Simulation summary

r²SCAN-D4/SMD//B3LYP-D4 run on the aqueous cleavage of the Si-N bond of SiH(OH)2-NHSiH3 (a cluster model of silicon nitride) by H2F3⁻, 3 further explicit waters, etchant at 1 mol/L, associative path (remark: this method missed its lab check; ωB97M-V's Si-N barriers are far below those from measured etch rates) finished: overall free-energy barrier ΔG‡ (25 °C, largest climb from the reactants or any earlier minimum) = 38.2 kJ/mol, log10 of the Eyring rate constant per bond (s⁻¹) at 25 °C and 1 M etchant = 6.1
DD-RSH-CAM run on α-arsenic selenide, Sr_As, 4e site, 3-fold Se coordination, ⟨d⟩ = 2.42 Å (remark: a charge may not be stable; this method missed its lab check) finished: trap level Et − Ev (1-/1+) = 1.00 eV, trap depth Ec − Et (1-/1+) = 1.15 eV